Computed values

Formula, Theory, Remark, DH_298 (bond dissociation enthalpy) [kJ mol⁻¹]
the gas-phase reaction Mg(vinyl)Cl → MgCl + vinyl, ωB97M(2)//PBE0-D3(BJ), not checked against measurements, 291.3